DFT results

Mo₂OsV₂ [R3̄m, no. 166] by r²SCAN -> energy relative to competing phases 47 meV per atom, DOS at E_F 0.58 per eV per atom
CaPdSr₃ [Pm3̄m, no. 221] by r²SCAN -> energy relative to competing phases 53 meV per atom, DOS at E_F 0.65 per eV per atom
Si3P2 [Imma] by r²SCAN -> energy relative to competing phases 44 meV per atom
MgB [P63/mmc] by r²SCAN -> energy relative to competing phases 11 meV per atom, DOS at E_F 0.23 per eV per atom
InLi₃P₂ [I4̄2d, no. 122] by r²SCAN -> energy relative to competing phases -54 meV per atom
BiNbO₄ [P2/c, no. 13] by HSE -> energy relative to competing phases 26 meV per atom
Br₄Li₂Zn [Pmn2₁, no. 31] by r2SCAN+rVV10 -> energy relative to competing phases 13 meV per atom
ordered ZnGe₀.₅Si₀.₅As₂ [C2, no. 5] by r2SCAN+rVV10 -> energy relative to competing phases 1 meV per atom